Task: estimate the r2SCAN+rVV10 result for the reaction Ge-Se + H2 → Ge-H + H-Se of one molecule with one Ge-Se bond in GeSe in the amorphous state (at one 2.52 Å bond picked as typical, with the attacked Ge bonded to 3 Se, and the leaving Se to 2 Ge at an angle of 109° to the bond, before the molecule comes) (remark: a learned potential made the glass).
Answer: Bader charge on the attacked Ge atom 0.70 e and Bader charge on the leaving Se atom -0.66 e

Task: estimate the transition-state theory with Eckart tunneling on PW6B95-D3(BJ)//ωB97X-D3(BJ) result for the gas-phase insertion Ti(CH3)Cl3 + SiF2 → Ti(SiF2CH3)Cl3 (remark: the same calculation in ωB97M-V missed its lab check on rates; may be far slower at low pressure).
Answer: log₁₀ of the rate coefficient in cm³ molecule⁻¹ s⁻¹ at 100 °C in the high-pressure limit -14.9, log₁₀ of the rate coefficient in cm³ molecule⁻¹ s⁻¹ at 200 °C in the high-pressure limit -14.8, log₁₀ of the rate coefficient in cm³ molecule⁻¹ s⁻¹ at 300 °C in the high-pressure limit -14.7 and log₁₀ of the rate coefficient in cm³ molecule⁻¹ s⁻¹ at 400 °C in the high-pressure limit -14.6

Task: estimate the r2SCAN with HSE06 band edges result for Ag on La's site in hexagonal La2O3 (P-3m1) (remark: a further charge may be stable; a lower state may be missing).
Answer: lowest stable charge state -4 e

Q: What does DFT-r2SCAN give for an O atom (bonded to 3 Ga; 2.49 Å from the defect) at an O vacancy holding two H (charge 0; as two H on metals; the missing O was bonded to 2 Ga and 1 Zn; nearest metals Ga at 1.7 Å, Ga at 2.0 Å, Zn at 2.4 Å, Zn at 3.0 Å and Zn at 3.3 Å) in amorphous ternary oxide containing gallium and zinc in a mole ratio of 1 to 1 (remark: not checked against measurements; a learned potential made the glass; with the core hole its sign may differ)?
A: The initial-state O 1s core-level binding energy shift relative to the O average in the defect-free film is -0.22 eV and the initial-state chemical shift of the O 1s XPS binding energy from the same atom's defect-free value is -0.38 eV.

Task: estimate the DFT-HSE06 result for the (Ca_Al–La_Al) defect complex in alpha-Al2O3 (R-3c) (charge 0, spin 1/2, about C1 symmetry, nucleus: Ca with 6 O at 2.03 to 2.47 Å, part of the defect, 2.47 Å from the atom with the most spin).
Answer: ⁴³Ca quadrupolar coupling constant C_Q -6.10 MHz, η_EFG 0.46, net spin within the atom's Voronoi cell -0.004 electrons, s-projected spin magnetization within the atom's PAW sphere -0.002 electrons and d-projected spin magnetization within the atom's PAW sphere -0.004 electrons

Task: estimate the DFT-PBEsol result for nitrogen-doped polar orthorhombic Hf0.5Zr0.5O2 (space group Pca2_1), N on 3.12% of anion sites, compensating V_O on 1.56% of O sites ((111) film at -2% biaxial strain, one quasi-random Hf16Zr16O61N2 cell) (remark: not checked against measurements).
Answer: one third of the trace of the static dielectric tensor at fixed strain 23.2, film k value (static, out-of-plane, fixed strain) 24.5, average high-frequency dielectric constant ε_∞ 5.42, κ along the long axis a (static, fixed strain) 20.3, ε_22(0), electronic plus ionic, at fixed strain 24.5 and clamped static relative permittivity along the polar axis c 24.7

Q: What does B3LYP-D4/C-PCM give for the second transition state in the aqueous cleavage of the Si-C bond of Si(OSiH3)(OH)2-CH3 (a cluster model of a low-k organosilicate) by water (helped by ethylenediamine) (3 further explicit waters, etchant at 1 mol/L, associative path; at this point: Si-C breaks and H transfer)?
A: The length of the Si–C bond to the leaving group is 2.553 angstrom and the absolute value of the imaginary frequency is 990 cm⁻¹.

Task: estimate the DD-r2SCAN + one-dimensional multiphonon theory with HSE06 coupling result for a Tc_Si center in α-quartz SiO2 (net spin 4 μB at charge -1 and 3 μB at charge -2) (remark: the repulsion is overstated; depends on where the coupling is taken; such values missed their lab check badly, and real capture can be far faster).
Answer: direct MPE electron capture cross section at room temperature (initial charge -1) 2.2e-19 cm²

Q: What does HSE06 at r2SCAN's lattice give for the (B_Al–N_i) defect complex in AlN (charge +3, Cs symmetry, local vibrational mode: the 2nd highest of 5) (remark: the structure may be metastable in r2SCAN)?
A: The harmonic vibrational wavenumber is 1224 cm⁻¹.

Q: What does HISS + transition-state theory with a kT/h prefactor give for a Si dangling bond (backed by three C) near the interface of SiO2 on the polar faces of 4H-SiC (model 3) (0.6 Å into the 4H-SiC from interface 1, the Si face, (0001), of 4H-SiC against SiO2, total charge 0, reaction: Si• + HCl → Si-Cl + H) (remark: one path at one site in one model; the released atom ends up bonded, not free; not checked against measurements)?
A: The common logarithm of the forward rate coefficient in s⁻¹, with zero-point correction, at 125 °C is 4.9, the common logarithm of the forward rate coefficient in s⁻¹, with zero-point correction, at 400 °C is 8.4, the log10 of the ZPE-corrected reverse rate constant in s⁻¹ at 125 °C is -28.0 and the log10 of the ZPE-corrected reverse rate constant in s⁻¹ at 400 °C is -11.1.

Task: estimate the DFT-r2SCAN result for an O vacancy with added H near the interface of amorphous Al2O3 on amorphous InGa3Zn2O8 (5.2 Å into the amorphous Al2O3 from interface 1) (remark: one site in one model; a lower structure may be missing; the passivant doesn't stay bonded at the defect; its depth differs with its charge; not checked against measurements).
Answer: H binding energy at fixed charge state q = +2 (free-atom reference, positive = bound) 1.48 eV

Task: estimate the DFT-HSE06 result for a Ni_C center in cubic C (Fd-3m) (charge 0, spin 1, about C3v symmetry, nucleus: C with 3 C at 1.51 Å and 1 Ni at 1.77 Å, 1.77 Å from the atom with the most spin).
Answer: smallest-magnitude principal component of the carbon-13 HFC tensor -8.69 MHz, ¹³C hyperfine tensor eigenvalue with the second-largest absolute value -8.69 MHz, A(¹³C) principal value (largest in magnitude) -15.6 MHz and core-polarization correction to the ¹³C Fermi-contact hyperfine coupling 3.68 MHz

Q: What does harmonic transition-state theory on rev-vdW-DF2 give for the reaction I2* → 2 I* on Si-terminated MnP-type RhSi(011) (axes b < a < c) precovered with 8.8 Cl per nm² (1.58 nm² cell) (remark: this method missed its lab check on clean surfaces' barriers; the saddle has no imaginary mode on a rigid slab)?
A: The 200 °C forward rate constant, log10(k/s⁻¹) is 6.5, the 300 °C forward rate constant, log10(k/s⁻¹) is 7.5, the 400 °C forward rate constant, log10(k/s⁻¹) is 8.2 and the log10(k_rev/s⁻¹) at 300 °C, per site at unit coverages is -3.0.

Task: estimate the ωB97M-V//ωB97X-D3(BJ) result for the gas-phase abstraction MoH2Cp2 + F → MoHCp2 + HF (remark: this method missed its lab check on transition metals' reaction enthalpies).
Answer: enthalpy change of the reaction at 298 K -283.9 kJ/mol, reaction Gibbs energy Δ_rG at 100 °C and 1 bar -293.2 kJ/mol, reaction Gibbs energy Δ_rG at 200 °C and 1 bar -295.5 kJ/mol, reaction Gibbs energy Δ_rG at 300 °C and 1 bar -297.6 kJ/mol and reaction Gibbs energy Δ_rG at 400 °C and 1 bar -299.6 kJ/mol

Q: What does HISS give for an Ag_In center in bixbyite In2O3 (on the In site with 6 O neighbours at a mean 2.19 Å, net spin 1 μB at charge +1 and 0 μB at charge 0, in a metastable form at charge +1) (remark: such barriers missed their lab check, and real ones can be far lower)?
A: The classical thermal barrier for electron capture from the 1D configuration-coordinate model, starting charge state +1 is 0.48 eV and the electron capture barrier from Marcus theory (initial charge state +1) is 0.61 eV.

Q: What does PBEsol on r2SCAN geometries give for dissolved Ga in MoP (P-6m2) (rich limits set by the pure elements or spontaneous vacancies, ignoring other compounds) (remark: the same calculation in r2SCAN missed its lab check; this route is in doubt)?
A: The equilibrium E_a for Mo-vacancy-assisted diffusion from the ground-state site, Mo-rich is 9.26 eV and the Q (V_Mo mechanism, equilibrium, P-rich, from the most stable site) is 4.68 eV.